Calculated properties

| compound | case | functional | Sn-N Wiberg bond order (bond to the leaving group) | intrinsic atomic orbital charge on the central Sn [e] | intrinsic atomic orbital charge on the leaving N [e] | Sn-O Wiberg bond order (new bond) |
|---|---|---|---|---|---|---|
| intermediate in the aqueous cleavage of the Sn-N bond of SnF3-NHSn(OH)3 (a cluster model of the oxidised surface of a nitride of Sn) by HF with H3O⁺ | 3 further explicit waters, etchant at 1 mol/L, its parts already together, a path on which the metal first binds the new group; at this point: with the bond whole and a new group other than water on the metal | ωB97M-V/SMD//B3LYP-D4 | 0.48 | 2.10 | -0.94 | 0.39 |